According to PBEsol, a cobalt substitutional on nickel (site 5 of 5) in Ni₁₂PtSb₃ (P4/mmm) (dopant: Co, 4.17%) has a DOS near E_F (about ±0.4 eV) of 1.162 states/eV per atom, a spin polarisation near the Fermi level of -7.62 %, a cell spin magnetic moment of 1.859 μ_B and a highest spin magnetic moment among all atomic sites of 0.227 μ_B.

According to HSE06, ordered KSbSe₀.₅Te₁.₅ (P1) has a calculated maximum bandgap in the neighbourhood of the Fermi energy of 1.341 eV and a calculated E_LUMO − E_HOMO of 1.341 eV.

According to r²SCAN+D4, Al4Sb3P (P-43m) has a double refraction (n_e − n_o) of 0.000.

At the HSE06 level, a neutral Ni vacancy (next to 6 Al and 2 Ti) in TiCoNi4Al4 (P1) (30-atom cell, from the pure elements) (remark: doubtful: it includes the strain energy of another functional's geometry) shows a defect formation energy of 1.35 eV.

According to vdW-DF-cx, a (110)-oriented surface of NiRhMo₂ (Pmmm) (d_slab = 11.0 Å) has a DOS near E_F (about ±0.2 eV) of 1.059 states/eV per atom.

According to HSE06, a slab cut parallel to the (100) plane of NiS₂ (roughly 9 Å in thickness, outermost S sites occupied by Te) has a workfunction of 4.50 eV.

At the HSE06 level, a lanthanum substitutional on tantalum in TaGdO₄ (P2/c) (on 1 of 4 sublattice sites) (remark: doubtful: it includes the strain energy of another functional's geometry) shows a substitutional energy of 5.72 eV.

According to rev-vdW-DF2, the (100) surface of Ti3Ta (Imm2) (4.2 Å film) has a DOS near E_F (about ±0.2 eV) of 1.540 states/eV per atom.

At the WC level, Lu₄S₃O₄ (Amm2) (remark: doubtful: it includes the strain energy of another functional's geometry) shows a formation enthalpy of -3.06 eV/atom.

According to PET-OMat-S (machine-learned potential), a (010)-oriented surface of Ga₂NiSc (Cmcm) (d_slab = 18.9 Å) has a surface energy γ of 1.13 J/m².

According to r2SCAN, FeZn₅Mg₂Se₄Te₄ (Cm) (two dopants in close proximity) has a cell spin magnetic moment of 8 μ_B and a highest spin magnetic moment among all atomic sites of 3.515 μ_B.

At the HSE06 level, a (010)-oriented surface of ordered RbAuSe₀.₅Te₀.₅ (Amm2) (d_slab = 3.5 Å) (remark: doubtful: the cells may differ in a second way, such as a distortion that only some of them made, so their differences needn't come from the stated change) shows a calculated E_g^dir of 2.204 eV.

At the r²SCAN+rVV10 level, a (101̄0)-oriented surface of Rh₃Ru (P6₃/mmc) (d_slab = 9.3 Å) (remark: doubtful) shows a DOS near E_F (about ±0.2 eV) of 1.660 states/eV per atom.

At the r²SCAN+D3(BJ) level, a neutral Mo-on-Na antisite (site 2 of 2) in NaMoO2 (P-1) (32-atom cell, from the pure elements) shows a defect formation energy of 7.00 eV.

According to HSE06, CaMgZn2Al (I-4m2) has a calculated band gap of 0.00 eV.

At the r2SCAN level, a (100)-oriented surface of PdK₂S₂ (Pbam) (d_slab = 6.8 Å) shows a surface energy γ of 0.26 J/m².